Computed values

Task: estimate the r²SCAN+rVV10 result for rhombohedral Sr2N in R-3m, no. 166.
Answer: volume 29.3 Å³ per atom

Task: estimate the r2SCAN meta-GGA result for tetragonal Hf16Ti16BC31 in P4/mmm, no. 123 (no spin).
Answer: density 9.08 g/cm³, cohesive energy 7.49 eV/atom and states at Fermi level 0.129 per eV per atom

Q: What does the study of a defect in HSE06 (with r²SCAN's lattice and size correction) give for substitutional Sn on the In site (Sn_In) in tetragonal In2S3?
A: The defect's donor level by HSE06, below the conduction-band bottom is 0.40 eV, the defect's acceptor level by HSE06, above the valence-band top is 1.47 eV and the defect's deepest level by HSE06, from the nearer band edge is 0.40 eV.

Q: What does RPA on RPBE's orbitals, for r²SCAN+rVV10's lowest face give for L21 Ru2NbAl?
A: The surface energy by the RPA is 3.05 J/m².

Q: What does r2SCAN meta-GGA give for the (010) surface of Sr2PdGe3 in Fmmm?
A: The surface energy is 1.03 J/m².

Q: What does r2SCAN meta-GGA give for the (11-1) facet of monoclinic KVOF4 in P21/c, no. 14?
A: The surface energy is 0.15 J/m².

Q: What does RPBE give for the (101) surface of TmPdSn in Pnma?
A: The adsorption energy of N by RPBE is -0.56 eV.

Task: estimate the r²SCAN+rVV10 result for BiScS2 in C2/c.
Answer: calculated band gap 0.00 eV

Task: estimate the HSE06 hybrid DFT result for triclinic Fe5(PO4)4 in P-1, no. 2.
Answer: calculated least direct gap 1.44 eV, density 3.51 g/cm³ and energy above competing phases 7 meV/atom

Q: What does DFT-LDA give for AlPO4 in P21?
A: The calculated least direct gap is 5.53 eV.

Task: estimate the r2SCAN meta-GGA result for BaLaTe4 in C2/m.
Answer: formation energy -1.50 eV per atom

Task: estimate the r²SCANh result for rhombohedral BiFeO3 in R3c.
Answer: calculated least direct gap 3.27 eV, calculated band gap with spin-orbit coupling 3.11 eV, density 8.37 g/cm³ and energy above competing phases 10 meV/atom
As measured, it has a density of 8.331 g/cm³ (perovskite, from unit-cell volume).

Q: What does DD-RSH-CAM with spin-orbit coupling give for MgCd4S5 in I-4?
A: The calculated band gap is 3.24 eV.

Task: estimate the r²SCAN+rVV10 result for a neutral Ga vacancy in Y6GaTe3Se2 in C2/m (Ga-rich).
Answer: formation energy 2.92 eV

Task: estimate the r2SCAN meta-GGA result for orthorhombic ZrIrZn in Cmcm, no. 63.
Answer: bulk modulus 172 GPa

Task: estimate the r2SCAN meta-GGA result for the (11-1) facet of monoclinic Ba17PbCr12S36 in C2, no. 5 (remark: may be polar).
Answer: surface energy 0.64 J/m²

Q: What does r2SCAN meta-GGA give for rhombohedral Ni7VS16 in R-3, no. 148?
A: The formation energy is -0.50 eV per atom.

Q: What does r²SCAN+rVV10 give for Zr3Tc2In in P-3m1?
A: The net magnetic moment is 0.00 μB per atom.

Q: What does r2SCAN meta-GGA give for orthorhombic CaCd2 in Imma, no. 74?
A: The density is 5.62 g/cm³, the energy above competing phases is -41 meV/atom, the cohesive energy is 1.78 eV/atom and the states at Fermi level is 0.56 per eV per atom.

Task: estimate the r²SCAN+rVV10 result for rhombohedral Sc3RhO6 in R-3, no. 148.
Answer: density 4.81 g/cm³, energy above competing phases 11 meV/atom and cohesive energy 6.70 eV/atom

Task: estimate the r2SCAN meta-GGA result for triclinic Cu8Ga7WO16 in P1, no. 1 (remark: the magnetic order is undecided).
Answer: largest atomic moment 0.70 μB, magnetisation 0.07 T and size of the spin polarisation at Fermi level 64 %

Task: estimate the r²SCAN+rVV10 result for the (211) facet of Heusler YbAu2In.
Answer: work function 3.77 eV

Q: What does r2SCAN meta-GGA give for Ba2MnGe2OS6 in P-421m?
A: The largest atomic moment is 4.21 μB, the magnetisation is 0.00 T and the lead of parallel spins over the best other order is -10.6 meV per magnetic atom.

Task: estimate the r2SCAN meta-GGA result for Li4Ba3Bi4 in Immm.
Answer: bulk modulus 30 GPa